DFT results

| Crystal | Space group | Functional | Energy separation between the two highest valence bands [eV] |
|---|---|---|---|
| Sb5O7I | P-62c | r2SCAN+rVV10 | 0.14 |
| C6H6NBr | P21/m | r2SCAN+rVV10 | 0.10 |
| Ho2Sn2O7 | Fd-3m | r²SCAN | 0.00 |
| orthorhombic AgNO2 (silver nitrite) | Imm2 | r2SCAN+rVV10 | 0.90 |
| monoclinic K3YBi2S6 | C2/m | r2SCAN+rVV10 | 0.18 |
| monoclinic NdPm2SmN4 | P2/m | r²SCAN | 0.00 |
| monoclinic Sr3CaTa2O9 | P21/c | r²SCAN | 0.00 |
| orthorhombic GeB3 | Imma | r²SCAN | 0.00 |
| triclinic NaHAt | P-1 | r2SCAN+rVV10 | 0.09 |
| orthorhombic Rb3AuPb4 | Pmmn | r²SCAN | 0.00 |
| tetragonal Rb2AsI5 | I4mm | r2SCAN+rVV10 | 0.07 |
| AgZn2AlS4 | I-42m | r²SCAN | 0.06 |
| triclinic C18H14Cl2N2Zn | P-1 | r2SCAN+rVV10 | 0.00 |
| orthorhombic Cs3NaRe6(CN)6S8 | Pmna | r²SCAN | 0.00 |
| tetragonal Nb2Ir2InBi | I-42d | r²SCAN | 0.00 |
| rhombohedral B3N3H3F3 | R-3c | r2SCAN+rVV10 | 0.00 |
| monoclinic CrO3 (chromium(VI) oxide) | P21/c | r2SCAN+rVV10 | 0.00 |
| tetragonal BaNbO2N | P4/mmm | r²SCAN | 0.36 |
| monoclinic CsRbSnS3 | C2/m | r2SCAN+rVV10 | 0.00 |
| NaCaBeF5 | C2/c | r²SCAN | 0.00 |
| rhombohedral LuCuO2 | R-3m | r²SCAN | 0.28 |
| monoclinic Na2CdGe2Se6 | Cc | r2SCAN+rVV10 | 0.00 |
| orthorhombic PbS3O10 | Pbcn | r²SCAN | 0.00 |
| Cs3NdAs2O6 | P-3m1 | r²SCAN | 0.73 |
| zabuyelite (lithium carbonate) | C2/c | r²SCAN | 0.04 |
| tetragonal LiYOTe | P4/nmm | r²SCAN | 0.05 |
| triclinic KAgHgBr6 | P1 | r2SCAN+rVV10 | 0.06 |
| triclinic CH6N6O5 | P-1 | r2SCAN+rVV10 | 0.01 |
| monoclinic RbLiSiAs2 | C2/m | r2SCAN+rVV10 | 0.50 |
| trigonal RbY(SeO4)2 | P-3m1 | r²SCAN | 0.00 |
| monoclinic LaAgSnSe3 | P21/m | r2SCAN+rVV10 | 0.16 |
| tetragonal NaBiWO4(SeO4) | I-4 | r²SCAN | 0.26 |